{"formula": "monoclinic (P21/c) HfO2 with Ca on 3.12% of the cation sites and compensating vacancies on 1.56% of the O sites", "case": "clamped to the polar phase's (111) plane at -2% biaxial strain, in its own lowest orientation, one quasi-random Hf31CaO63 cell", "xc": "r2SCAN+rVV10", "remark": "the monoclinic phase is strongly distorted", "mean Bader charge on Ca atoms [e]": 1.57, "mean Bader charge on Hf atoms [e]": 2.72, "mean Bader charge on O atoms [e]": -1.36}
{"formula": "antipolar o-Hf0.5Zr0.5O2 (Pbca) with 3.12% Ca cation substitution compensated by 1.56% vacancies on the O sublattice", "case": "-2% biaxial strain relative to the polar phase's (111) plane, lowest-energy orientation for this phase, one Zr16Hf15CaO63 SQS cell", "xc": "r2SCAN+rVV10", "mean Bader charge on Ca atoms [e]": 1.57, "mean Bader charge on Hf atoms [e]": 2.72, "mean Bader charge on Zr atoms [e]": 2.68, "mean Bader charge on O atoms [e]": -1.35}